Simulation summary

| crystal | symmetry | system | theory | remark | substitution energy [eV] |
|---|---|---|---|---|---|
| MgB<sub>7</sub> | Imma | Ga<sub>B</sub> (site 5 of 5), 1 of 56 replaced | r2SCAN+D3(BJ) | - | 3.0 |
| S | P3<sub>2</sub> | Be<sub>S</sub> (site 1 of 2), 1 of 27 replaced | rVV10 | - | -0.2 |
| RbIn<sub>5</sub>S<sub>8</sub> | C2/m | I<sub>S</sub> (site 4 of 4), 1 of 16 replaced | MACE-MPA-0 (machine-learned potential) | - | 0.2 |
| Ba<sub>2</sub>LaTaO<sub>6</sub> | C2/m | Pb<sub>Ta</sub>, 1 of 4 replaced | hybrid DFT (HSE06) | doubtful: it includes the strain energy of another functional's geometry | 10.5 |
| Sr<sub>2</sub>MgAu<sub>4</sub>Si<sub>3</sub> | P-4m2 | Ni<sub>Si</sub> (4-fold site), 1 of 12 replaced | DFT-PBEsol | doubtful | 1.3 |
| MgCo<sub>6</sub>Zn<sub>6</sub> | C2/m | Au<sub>Co</sub> (site 1 of 2), 1 of 12 replaced | SevenNet-l3i5 (machine-learned potential) | - | -0.1 |
| Sn<sub>2</sub>SiGe<sub>3</sub> | P1 | Bi<sub>Ge</sub> (site 3 of 6), 1 of 12 replaced | TM | doubtful: it includes the strain energy of another functional's geometry | 1.0 |
| tetragonal SrHfO<sub>3</sub> | I4/mcm | In<sub>Hf</sub>, 1 of 6 replaced | r2SCAN+rVV10 | doubtful: it includes the strain energy of another functional's geometry | 8.4 |
| IrCuAl2 | Cmme | Ge substituting for Al (14-fold site), 1 in 24 | DFT-PBEsol | - | 1.7 |
| kesterite-type Cu<sub>2</sub>ZnSnS<sub>4</sub> | - | P<sub>Zn</sub>, 1 of 4 replaced | DFT (r2SCAN) | - | 3.8 |
| Ta<sub>7</sub>Mo | C2/m | Nb<sub>Ta</sub> (next to 8 Ta), 1 of 28 replaced | hybrid DFT (HSE06) | - | 0.0 |
| Si<sub>2</sub>GeSn | R-3m | Sb<sub>Si</sub> (next to 3 Ge and 1 Sn), 1 of 16 replaced | DFT (r2SCAN) | - | 0.5 |